tungsten substituting for indium near the interface of amorphous HfO2 on amorphous In3GaZn2O8, a-In3GaZn2O8 side, 0.7 Å from interface 2, site with 6 O nearest neighbors | HSE06 hybrid DFT (remark: one site in one model; one charge is only metastable; the glass itself may hold the carrier; not converged with the cell's size) | E_t − E_v (+2/+1), a-In3GaZn2O8 2.36 eV | separation between the amorphous In3GaZn2O8 conduction-band edge and the +2/+1 trap level, E_C − E_t -0.09 eV | E_t − E_v (+2/+1), a-HfO2 2.35 eV | separation between the amorphous HfO2 conduction-band edge and the +2/+1 trap level, E_C − E_t 3.21 eV
carbon on the oxygen site with added hydrogen near the interface of a-Al2O3 on a-In3GaZn2O8, 2.3 Å from interface 1 on the amorphous In3GaZn2O8 side | HISS (remark: one site in one model; a metastable level in HSE06; includes a wider rearrangement of the stack; its depth differs with its charge; the same calculation in HSE06 missed its lab check) | E_t − E_v (+4/+3), a-In3GaZn2O8 1.68 eV | E_t − E_v (+2/+1), a-In3GaZn2O8 1.97 eV